Compound	Symmetry	System	Theory	Result
Ti4V9	R-3m	neutral Ti vacancy (16-fold site), 52-atom cell	HSE	N(E) within ~0.4 eV of E$_F$ 1.022 states/eV per atom
intermetallic Au$_2$Zn$_3$Sn$_2$	P6$_3$/mmc	neutral Au-on-Zn antisite (11-fold site), supercell size: 42 atoms	r²SCAN	N(E) within ~0.4 eV of E$_F$ 0.307 states/eV per atom
Co2AuTe4	I41/amd	Se substituting for Te, 1 in 16	HISS	N(E) within ~0.4 eV of E$_F$ 0.244 states/eV per atom
titanium telluride (TiTe$_2$)	P6$_3$mc	Bi incorporated on the Te sublattice (site 1 of 2), site fraction 1/16	DFT-LDA	N(E) within ~0.4 eV of E$_F$ 0.532 states/eV per atom
intermetallic SrLa$_2$Ag$_6$	P6/mmm	-	rMS-RPBEl	N(E) within ~0.4 eV of E$_F$ 0.637 states/eV per atom
ordered Hf$_{1.5}$Zr$_{0.5}$Mn	P4/mmm	neutral native Hf interstitial, supercell size: 24 atoms	r²SCAN	N(E) within ~0.4 eV of E$_F$ 0.941 states/eV per atom
Cu$_2$Sn$_2$AsP$_2$Sb	C2	-	vdW-DF2	N(E) within ~0.4 eV of E$_F$ 0.421 states/eV per atom
Hf3PTe3	P21/m	neutral Hf vacancy (12-fold site), 28-atom cell	r²SCAN	N(E) within ~0.4 eV of E$_F$ 0.372 states/eV per atom
scandium molybdenum nitride (Sc$_3$MoN$_4$)	P2/c	-	GGA-PBEsol	N(E) within ~0.4 eV of E$_F$ 0.205 states/eV per atom
strontium scandium bismuth sulfide (Sr$_2$Sc$_2$Bi$_2$S)	I4/mmm	neutral S-site vacancy, supercell size: 35 atoms	HSE	N(E) within ~0.4 eV of E$_F$ 0.767 states/eV per atom
ordered Ta$_{2.5}$Nb$_{0.5}$S$_4$	Pm	-	r²SCAN	N(E) within ~0.4 eV of E$_F$ 0.377 states/eV per atom; alloy formation enthalpy from the P63/m parent compounds Nb$_3$S$_4$ and Ta$_3$S$_4$ -2.439 meV atom⁻¹
hafnium zirconium nitride (Hf$_4$ZrN$_4$)	I4/m	neutral Hf-on-Zr antisite, supercell size: 36 atoms	GAM	N(E) within ~0.4 eV of E$_F$ 0.382 states/eV per atom